Simulation summary

ωB97X-D3(BJ) run on reactant complex of the gas-phase ligand exchange Rh(hfac)(CO)2 + BH3 → RhH(CO)2 + BH2OC(CF3)(CHC(CF3)(O)), singlet; hfac: hexafluoroacetylacetonate finished: B-O distance (bond that the reaction forms) = 3.27 Å, B-O Mayer bond order (bond that the reaction forms) = 0.00
B3LYP-D4/C-PCM run on the second transition state in the aqueous cleavage of the B-O bond of BF2-OSi(OH)3 (a cluster model of borosilicate glass) by HF with H3PO4, 3 further explicit waters, etchant at 1 mol/L, its parts already together, associative path; at this point: H transfer finished: B-O distance (bond to the leaving group) = 1.506 Å, magnitude of the imaginary frequency = 300 cm-1